Relaxed structures from a DFT study of these cases:
- a Si dangling bond (backed by three O) with added O near the interface of nitrided SiO2 on Si(001)
- a Si dangling bond (backed by three O) near the interface of nitrided SiO2 on Si(001)

They can include metastable forms and reference structures, such as a clean host or a free molecule. Learned potentials proposed many of the starting structures, and made any amorphous part.

A periodic cell (H4N9O80Si169, charge -1), relaxed in r2SCAN:
262
Lattice="12.1738 0 0 0 12.1738 0 0.1774 0.0424 29.7856" pbc="T T T"
O 0.747 5.774 0.049
O 4.881 9.859 0.165
O 7.222 2.607 0.319
Si 10.663 7.884 0.31
Si 10.721 11.687 0.314
Si 1.634 0.3 0.362
Si 4.015 5.377 0.533
Si 8.779 3.042 0.558
Si 6.388 10.349 0.606
Si 5.789 1.923 0.66
O 1.239 3.436 0.672
Si 8.425 6.957 0.685
Si 3.428 9.315 0.721
Si 0.02 6.41 1.413
Si 9.799 1.236 1.714
Si 1.403 2.212 1.747
Si 10.939 9.8 1.722
Si 3.738 7.299 1.844
Si 4.849 3.67 1.896
Si 8.612 4.962 1.886
Si 7.344 8.619 1.901
Si 6.113 0.035 1.985
Si 2.43 10.958 1.981
Si 10.569 5.478 3.048
Si 11.636 1.834 3.094
Si 1.789 6.771 3.052
Si 8.032 0.617 3.207
Si 3.074 2.978 3.245
Si 6.736 4.323 3.191
Si 5.539 7.918 3.228
Si 9.179 9.27 3.211
Si 0.572 10.286 3.198
Si 4.254 11.654 3.303
Si 2.408 4.907 4.448
Si 9.853 7.329 4.434
Si 12.199 0.009 4.508
Si 7.376 2.475 4.527
Si 11.053 3.672 4.487
Si 6.139 6.109 4.591
Si 1.243 8.506 4.556
Si 4.895 9.761 4.565
Si 8.584 11.014 4.634
Si 3.702 1.257 4.687
Si 1.829 0.615 5.937
Si 9.211 3.093 5.873
Si 0.656 4.285 5.893
Si 4.253 5.496 5.862
Si 8.021 6.73 5.86
Si 11.6 7.922 5.907
Si 3.075 9.135 5.913
Si 6.728 10.378 5.93
Si 10.424 11.611 5.949
Si 5.574 1.867 5.95
Si 6.141 0.023 7.302
Si 9.803 1.276 7.272
Si 1.256 2.472 7.275
Si 4.909 3.701 7.269
Si 8.597 4.915 7.256
Si 0.044 6.106 7.27
Si 3.686 7.307 7.27
Si 7.373 8.537 7.256
Si 11.018 9.755 7.282
Si 2.467 10.958 7.28
Si 7.984 0.637 8.633
Si 11.616 1.875 8.649
Si 3.087 3.073 8.639
Si 6.747 4.322 8.619
Si 10.405 5.521 8.645
Si 1.866 6.712 8.648
Si 5.532 7.919 8.618
Si 9.182 9.155 8.638
Si 4.298 11.582 8.638
Si 0.666 10.343 8.658
Si 0.06 0.021 9.981
Si 3.682 1.238 9.989
Si 7.364 2.476 9.963
Si 11.028 3.71 10.005
Si 2.504 4.905 10.026
Si 6.148 6.129 10.026
Si 9.788 7.34 10.025
Si 1.26 8.52 10.04
Si 4.899 9.741 9.991
Si 8.578 10.979 10
Si 5.527 1.862 11.303
Si 9.191 3.102 11.327
Si 6.73 10.355 11.337
Si 10.423 11.579 11.341
Si 1.869 0.613 11.37
Si 0.681 4.292 11.386
Si 4.323 5.546 11.412
Si 7.972 6.729 11.405
Si 11.601 7.938 11.415
Si 3.084 9.133 11.401
Si 6.081 0.02 12.643
Si 9.841 1.27 12.633
Si 1.309 2.451 12.728
Si 4.983 3.681 12.695
Si 8.589 4.882 12.755
Si 12.223 6.099 12.767
Si 3.711 7.364 12.84
Si 7.342 8.564 12.755
Si 10.998 9.788 12.771
Si 2.424 10.95 12.76
Si 7.961 0.672 13.864
Si 3.186 3.057 14.04
Si 11.648 1.825 14.064
Si 6.771 4.267 14.126
Si 10.421 5.425 14.139
Si 9.16 9.194 14.113
Si 4.27 11.568 14.056
Si 1.832 6.739 14.166
Si 5.57 7.99 14.212
Si 0.612 10.367 14.209
Si 8.529 11.147 15.323
Si 3.75 1.229 15.413
Si 7.411 2.373 15.37
Si 2.532 4.846 15.394
Si 9.8 7.299 15.389
Si 11.044 3.579 15.518
Si 6.172 6.065 15.521
Si 12.188 0.059 15.558
Si 1.182 8.535 15.614
Si 4.962 9.895 15.573
Si 5.758 1.3 16.641
Si 9.355 2.432 16.704
Si 0.885 3.877 16.738
Si 7.949 6.988 16.747
Si 6.622 11.243 16.718
Si 10.112 12.191 16.722
Si 1.863 0.915 16.79
Si 4.181 5.829 16.759
Si 3.186 8.903 16.828
Si 11.382 8.089 16.907
H 10.796 9.459 16.944
O 3.7 7.365 17.046
O 7.301 8.521 17.022
O 1.391 2.412 17.311
H 5.593 1.869 18.006
O 0.738 4.9 17.996
O 8.989 3.243 18.129
O 2.312 12.164 18.076
O 4.26 5.183 18.26
N 9.959 11.358 18.269
O 0.416 10.472 18.428
N 7.187 10.826 18.382
Si 7.061 9.118 18.529
N 3.016 9.5 18.469
Si 1.952 10.79 18.88
O 5.578 8.72 18.991
Si 8.423 6.703 19.051
Si 8.475 11.693 19.131
Si 11.191 10.586 19.245
O 8.192 1.124 19.318
Si 11.198 7.492 19.272
O 8.14 8.298 19.439
Si 8.381 2.729 19.551
Si 0.86 5.253 19.571
O 7.161 5.855 19.576
Si 4.098 8.752 19.619
N 9.965 6.225 19.696
O 0.447 6.823 19.735
Si 3.836 5.611 19.777
O 6.922 3.325 19.982
O 3.728 7.214 19.971
O 2.362 5.003 20.106
N 10.942 9.03 20.083
O 11.906 4.38 20.334
O 11.34 11.724 20.41
O 1.974 10.974 20.486
Si 6.577 4.784 20.63
O 8.764 11.177 20.643
Si 10.383 4.827 20.738
O 4.971 4.965 20.74
N 9.422 3.326 20.814
O 4.119 9.643 20.972
Si 10.096 11.69 21.458
Si 2.971 10.538 21.697
Si 10.773 9.022 21.845
O 7.371 5.114 22.007
O 9.842 0.92 22.115
Si 9.346 2.431 22.332
O 10.484 5.374 22.275
O 3.521 11.921 22.324
O 9.534 8.178 22.427
O 10.5 10.513 22.45
O 12.164 8.534 22.503
O 2.312 9.619 22.839
O 7.866 2.295 23.014
O 5.891 0.544 23.089
O 10.436 3.036 23.343
O 5.521 5.745 23.545
Si 7.129 5.717 23.503
Si 4.358 0.319 23.572
Si 10.966 4.544 23.588
Si 0.984 9.135 23.635
O 0.395 4.576 23.705
O 7.711 7.181 23.843
O 2.943 5.182 23.859
Si 8.888 8.326 23.939
Si 7.011 1.303 23.993
O 3.87 1.771 24.142
O 8.231 9.819 24.176
O 0.426 10.428 24.411
O 7.965 0.213 24.644
O 7.719 4.668 24.588
Si 4.353 5.489 24.603
Si 1.649 4.676 24.704
O 1.265 7.969 24.705
O 4.249 11.395 24.756
O 10.271 5.042 24.945
O 10.286 11.456 25.047
O 9.973 8.168 25.08
Si 8.719 11.05 25.121
O 6.192 2.033 25.222
Si 4.63 2.501 25.411
O 4.652 4.125 25.439
O 1.891 3.288 25.505
O 4.304 6.83 25.509
Si 8.908 4.574 25.689
Si 11.654 10.845 25.651
O 1.462 5.702 25.908
O 5.353 9.346 25.959
Si 0.88 7.179 26.077
Si 4.388 10.647 26.167
O 9.055 3.064 26.253
O 11.527 6.971 26.45
Si 5.134 7.815 26.5
O 0.309 11.928 26.524
O 11.3 9.644 26.638
O 2.974 10.051 26.711
O 8.383 10.755 26.68
O 6.527 7.12 26.832
Si 10.521 8.214 26.815
N 3.791 2.055 26.871
O 8.587 5.524 26.933
Si 2.282 2.9 27.033
O 1.607 7.881 27.321
O 8.945 8.098 27.303
O 4.881 11.75 27.27
O 10.809 1.459 27.481
Si 7.956 6.877 27.533
Si 9.403 2.221 27.597
Si 12.242 0.778 27.741
O 1.162 1.945 27.65
H 7.278 1.301 27.824
O 4.195 7.971 27.812
Si 2.8 8.815 27.76
N 8.245 1.01 27.897
Si 4.23 0.866 28.033
O 2.324 4.17 28.057
Si 8.479 11.505 28.108
O 11.047 8.156 28.539
O 9.551 3.286 28.834
O 9.921 11.305 28.846
O 2.973 0.447 28.974
O 5.364 1.511 28.993
O 7.349 10.803 29.032
O 7.723 6.668 29.114
H 5.093 5.604 29.154
O 2.54 9.318 29.263
N 0.237 0.098 29.35
Si 2.075 4.679 29.587

A periodic cell (H4N9O80Si169, charge -1), relaxed in HSE06:
262
Lattice="12.1738 0 0 0 12.1738 0 0.1774 0.0424 29.7856" pbc="T T T"
O 0.744 5.757 0.188
O 4.881 9.872 0.212
O 7.225 2.583 0.331
Si 10.708 11.76 0.329
Si 1.608 0.308 0.363
Si 8.767 3.073 0.542
Si 8.512 7.044 0.454
O 1.34 3.407 0.649
Si 4.042 5.404 0.572
Si 10.833 7.92 0.576
Si 6.384 10.384 0.627
Si 5.786 1.923 0.676
Si 3.439 9.28 0.73
Si 0.074 6.359 1.594
Si 9.8 1.289 1.736
Si 1.425 2.216 1.761
Si 8.604 5.05 1.771
Si 7.393 8.613 1.817
Si 10.949 9.902 1.813
Si 4.867 3.681 1.911
Si 3.769 7.301 1.901
Si 6.108 0.051 2.02
Si 2.416 10.941 1.954
Si 11.646 1.861 3.107
Si 10.524 5.465 3.062
Si 1.848 6.768 3.143
Si 8.037 0.635 3.219
Si 6.773 4.363 3.155
Si 5.605 7.928 3.213
Si 9.159 9.285 3.215
Si 0.598 10.318 3.249
Si 3.094 2.979 3.261
Si 4.237 11.649 3.298
Si 9.852 7.341 4.434
Si 0.04 0.04 4.533
Si 7.39 2.506 4.512
Si 11.04 3.675 4.506
Si 2.436 4.891 4.495
Si 6.162 6.116 4.586
Si 1.254 8.521 4.594
Si 4.914 9.76 4.55
Si 8.576 11.026 4.642
Si 3.704 1.25 4.694
Si 5.586 1.876 5.936
Si 9.208 3.089 5.888
Si 0.653 4.288 5.905
Si 4.283 5.495 5.876
Si 8.031 6.73 5.866
Si 11.597 7.923 5.915
Si 3.101 9.137 5.92
Si 6.726 10.387 5.934
Si 10.427 11.611 5.95
Si 1.838 0.628 5.959
Si 6.144 0.033 7.298
Si 9.801 1.268 7.277
Si 1.253 2.477 7.29
Si 4.919 3.695 7.273
Si 8.6 4.914 7.263
Si 0.043 6.106 7.277
Si 3.695 7.304 7.275
Si 7.372 8.538 7.253
Si 11.016 9.755 7.283
Si 2.478 10.957 7.283
Si 7.984 0.628 8.635
Si 3.092 3.071 8.642
Si 6.751 4.314 8.623
Si 10.407 5.513 8.65
Si 1.871 6.704 8.646
Si 5.537 7.914 8.62
Si 9.18 9.149 8.635
Si 4.303 11.583 8.637
Si 11.613 1.866 8.654
Si 0.67 10.333 8.652
Si 3.68 1.23 9.989
Si 7.365 2.466 9.962
Si 11.024 3.699 10.007
Si 2.502 4.897 10.027
Si 6.144 6.12 10.026
Si 9.781 7.331 10.021
Si 1.255 8.508 10.034
Si 4.899 9.735 9.986
Si 8.572 10.966 9.996
Si 12.232 12.18 9.974
Si 5.528 1.844 11.298
Si 9.186 3.089 11.326
Si 6.728 10.338 11.333
Si 10.42 11.56 11.331
Si 1.865 0.595 11.363
Si 0.677 4.276 11.384
Si 4.319 5.533 11.411
Si 7.967 6.714 11.403
Si 11.595 7.921 11.405
Si 3.08 9.12 11.39
Si 9.83 1.248 12.617
Si 6.078 12.172 12.639
Si 1.3 2.428 12.718
Si 4.981 3.661 12.682
Si 8.58 4.865 12.753
Si 12.208 6.081 12.759
Si 3.697 7.351 12.83
Si 7.334 8.545 12.75
Si 10.988 9.766 12.759
Si 2.412 10.928 12.75
Si 7.962 0.639 13.858
Si 11.631 1.799 14.044
Si 3.183 3.032 14.019
Si 4.261 11.542 14.04
Si 6.764 4.234 14.119
Si 10.411 5.403 14.137
Si 9.157 9.165 14.105
Si 1.812 6.727 14.153
Si 5.555 7.966 14.197
Si 0.598 10.337 14.198
Si 8.528 11.111 15.318
Si 3.737 1.201 15.392
Si 7.404 2.333 15.361
Si 2.514 4.824 15.355
Si 9.793 7.278 15.391
Si 12.16 0.031 15.529
Si 11.025 3.541 15.501
Si 6.149 6.036 15.496
Si 1.15 8.509 15.619
Si 4.942 9.865 15.554
Si 5.747 1.25 16.616
Si 1.83 0.89 16.744
Si 9.351 2.369 16.692
Si 0.872 3.85 16.698
Si 4.149 5.813 16.723
Si 7.924 6.952 16.718
Si 6.611 11.192 16.691
Si 10.109 12.127 16.739
Si 3.162 8.885 16.816
Si 11.349 8.075 16.937
H 10.773 9.449 16.942
O 3.679 7.349 17.007
O 7.26 8.472 17.004
O 1.375 2.386 17.273
O 0.74 4.896 17.938
H 5.577 1.815 17.98
O 2.242 12.106 18.009
O 8.991 3.169 18.119
O 4.2 5.169 18.22
N 9.955 11.294 18.293
N 7.17 10.768 18.35
Si 7.026 9.064 18.51
N 2.987 9.473 18.46
O 0.377 10.379 18.515
Si 1.922 10.763 18.867
Si 8.377 6.634 19.015
O 5.541 8.695 18.981
Si 8.45 11.626 19.113
O 8.17 1.052 19.29
Si 11.128 7.442 19.319
Si 11.145 10.501 19.316
O 8.089 8.222 19.418
Si 8.354 2.652 19.524
Si 0.815 5.202 19.523
O 7.113 5.768 19.499
Si 4.066 8.728 19.612
Si 3.788 5.584 19.74
N 9.906 6.157 19.684
O 0.376 6.755 19.745
O 6.881 3.24 19.908
O 3.701 7.187 19.961
O 2.315 4.979 20.073
O 11.853 4.28 20.212
N 10.867 8.947 20.188
Si 6.525 4.696 20.549
O 2.013 11.051 20.45
O 11.284 11.633 20.482
O 8.7 11.097 20.625
Si 10.354 4.737 20.686
O 4.925 4.898 20.668
N 9.374 3.255 20.797
O 4.095 9.639 20.954
Si 10.001 11.612 21.478
Si 3.009 10.625 21.654
O 7.323 4.989 21.921
Si 10.744 8.963 21.982
O 9.72 0.851 22.097
O 10.541 5.272 22.212
Si 9.305 2.381 22.329
O 3.593 12.002 22.261
O 10.359 10.454 22.505
O 12.214 8.622 22.553
O 9.689 8.036 22.771
O 2.322 9.792 22.836
O 7.862 2.296 23.092
O 5.91 0.519 23.165
O 10.457 2.945 23.289
Si 7.059 5.695 23.363
O 7.353 7.285 23.364
Si 11.05 4.43 23.506
O 5.469 5.503 23.483
Si 4.353 0.363 23.577
O 0.489 4.386 23.556
Si 1.069 9.208 23.649
O 2.932 5.281 24.024
Si 8.595 8.149 24.005
Si 7.031 1.277 24.062
O 3.899 1.822 24.156
O 8.299 9.741 24.276
O 7.861 4.887 24.514
O 8.011 0.167 24.647
O 1.509 8.001 24.619
O 0.457 10.384 24.556
Si 1.597 4.66 24.69
Si 4.407 5.468 24.665
O 4.111 11.452 24.749
O 10.453 4.981 24.883
O 10.318 11.369 25.146
Si 8.738 11.009 25.185
O 6.198 1.997 25.291
O 8.951 7.473 25.386
Si 4.641 2.503 25.462
O 4.669 4.119 25.527
O 4.575 6.828 25.513
O 1.905 3.341 25.563
Si 9.037 4.702 25.639
O 1.047 5.689 25.774
O 5.355 9.448 25.842
Si 11.753 10.985 25.761
Si 0.971 7.263 25.956
Si 4.344 10.682 26.136
O 9.06 3.164 26.208
O 11.614 7.569 26.288
Si 5.356 7.921 26.442
O 0.391 12.207 26.433
O 6.835 7.481 26.721
O 2.988 10.006 26.726
O 8.348 10.774 26.733
N 3.773 2.085 26.915
O 8.842 5.603 26.934
O 11.532 9.995 27.004
Si 2.3 2.99 27.093
Si 8.412 7.187 27.088
O 1.868 7.681 27.217
O 4.829 11.78 27.245
Si 11.028 8.535 27.438
O 10.801 1.539 27.476
Si 9.39 2.308 27.547
O 9.454 8.387 27.57
H 7.278 1.358 27.687
Si 2.954 8.724 27.73
Si 12.252 0.921 27.753
N 8.239 1.077 27.818
O 1.157 2.102 27.771
O 4.417 8.025 27.766
Si 4.201 0.875 28.053
O 2.351 4.303 28.065
Si 8.443 11.585 28.129
O 9.53 3.317 28.823
O 8.023 6.911 28.797
O 11.669 8.21 28.881
O 9.861 11.379 28.908
O 2.94 0.445 28.975
O 5.33 1.495 29.029
O 7.295 10.932 29.059
H 5.134 5.664 29.209
O 2.614 9.161 29.235
N 0.213 0.154 29.332
Si 2.103 4.723 29.628
